First-principles data

Crystal	Case	Functional	Average distance between the defect Al and its 4 neighbouring Si atoms in a supercell of 64 lattice sites sampled at a single k-point [Å]	Total spin magnetic moment [μ_B]
c-Si	Al interstitial defect, defect charge +1, local symmetry Td	DFT (r2SCAN)	2.473	0